First-principles data

When the orthorhombic bismuth chromite (100) surface is calculated with r2SCAN+U (remark: with the H2O split), the E_ads(H2O) on a metal or metalloid ion is -1.33 eV and the H2O adsorption energy minus NH3 adsorption energy on a metal/metalloid cation is -0.12 eV. When the tetragonal Sr4As2S (100) surface (I-42d) is calculated with the study of adsorption in HSE06+D4 (starting from r2SCAN's structures) (remark: at this coverage), the adsorption energy ΔE_H calculated with HSE06+D4 is 0.50 eV. When rhombohedral YZrN2 (R-3m) is calculated with DFT (r2SCAN), the cell volume per atom is 13.2 Å^3/atom. When perovskite TbVO3 (Pnma) is calculated with r2SCAN+U, the cell volume per atom is 11.3 Å^3/atom. When the TiP-type hafnium phosphide (20-21) surface (P6_3/mmc) is calculated with DFT (r2SCAN), the surface formation energy is 1.57 J/m². We ran r2SCAN+rVV10 on neutral v_{S} in hexagonal ordered LaTe0.25S0.75 (P6_3/mmc) and found that its total magnetic moment difference (cell with one vacancy minus perfect cell) is 0.00 Bohr magnetons. We ran DFT (r2SCAN) on defect pyrochlore PbTcO3 and found that its largest local moment is 1.46 Bohr magnetons, its magnetization is 0.42 T, its unsigned degree of spin polarisation at EF is 96 % and its lowest energy among non-FM spin configurations, referenced to FM is 10 meV per magnetic atom. When ilmenite-type manganese metastannate is calculated with r2SCAN+U, the ΔG_OH* is 0.95 eV, the OER overpotential is 0.58 V, the free energy change from *OH to *O is 1.81 eV and the unsigned offset of the step free energy ΔG(OH → O) from 1.6 eV is 0.21 eV.